| formula | functional | surface formation energy [J m⁻²] | mean value of the surface stress [N/m] | phase-boundary distance [eV] | ΔE (segregation) [eV] |
|---|---|---|---|---|---|
| Sn incorporated in Si(001) under Cl exposure with Δμ(Cl) = −0.45 eV | LDA | 0.798 | 0.486 | 0.57 | -0.0952 |